First-principles data

With r2SCAN meta-GGA, we obtain for hexagonal O3ScY (P63cm, hexagonal) a single-particle level of the hole polaron measured from the VBM of 1.51 eV and a self-trapping energy of the hole polaron of 0.39 eV.
Calculations on monoclinic AgF8InZr (Cc, monoclinic) with r2SCAN meta-GGA yield a single-particle level of the hole polaron measured from the VBM of 3.09 eV and a self-trapping energy of the hole polaron of 1.51 eV.
Calculations on SrGa12O19 (P63/mmc) with r2SCAN meta-GGA yield a single-particle level of the hole polaron measured from the VBM of 1.63 eV and a self-trapping energy of the hole polaron of 0.57 eV.
Calculations on triclinic Cs6F7O11SbTe5 (P-1, triclinic) with r2SCAN+rVV10 yield a single-particle level of the hole polaron measured from the VBM of 2.63 eV and a self-trapping energy of the hole polaron of 1.07 eV.